DFT results

monoclinic C<sub>8</sub>H<sub>11</sub>ClCoN<sub>3</sub>O<sub>5</sub>P (C2/m) by r²SCAN+rVV10 → shortest Co–Cl bond length 2.42 Å
SrAuAl (P4/nmm) by r2SCAN meta-GGA → shortest Au–Al bond length 2.63 Å, shortest Sr–Au bond length 3.35 Å
orthorhombic YScCu<sub>2</sub> (Amm2) by r2SCAN meta-GGA → Cu–Cu nearest-neighbor distance 2.61 Å, shortest Sc–Cu bond length 2.72 Å, shortest Y–Cu bond length 2.83 Å
hexagonal ScCo<sub>3</sub>Si<sub>2</sub> (P6/mmm) by r2SCAN meta-GGA → shortest Co–Si bond length 2.27 Å, shortest Sc–Si bond length 2.88 Å
L21 PrAu2In by r2SCAN meta-GGA → shortest Au–In bond length 3.09 Å, shortest Pr–Au bond length 3.09 Å
trigonal Ac<sub>2</sub>HgO<sub>2</sub>S<sub>2</sub> (P-3m1) by r²SCAN+rVV10 → shortest Hg–S bond length 2.29 Å, shortest Ac–O bond length 2.49 Å
triclinic PbPd(IO<sub>3</sub>)<sub>4</sub> (P1) by r2SCAN meta-GGA → shortest I–O bond length 1.80 Å, shortest Pd–O bond length 1.99 Å, shortest Pb–O bond length 2.56 Å
Ti2NbFe3 (P4/mmm) by r2SCAN meta-GGA → shortest Ti–Fe bond length 2.61 Å, shortest Nb–Fe bond length 2.64 Å
monoclinic Pd<sub>2</sub>Au<sub>3</sub>Bi<sub>4</sub> (C2/m) by r2SCAN meta-GGA → shortest Pd–Au bond length 2.82 Å, shortest Pd–Bi bond length 2.85 Å, shortest Au–Bi bond length 2.92 Å
monoclinic Rb<sub>2</sub>CrI<sub>5</sub> (Cm) by r²SCAN+U+rVV10 → shortest Cr–I bond length 2.60 Å, shortest Rb–I bond length 3.84 Å
monoclinic La<sub>4</sub>BiCl<sub>5</sub> (C2/m) by r²SCAN+rVV10 → shortest La–Cl bond length 2.90 Å, shortest La–Bi bond length 3.16 Å
monoclinic Zr<sub>6</sub>C<sub>2</sub>ON<sub>3</sub> (C2/m) by r2SCAN meta-GGA → shortest Zr–N bond length 2.22 Å, shortest Zr–C bond length 2.28 Å, shortest Zr–O bond length 2.38 Å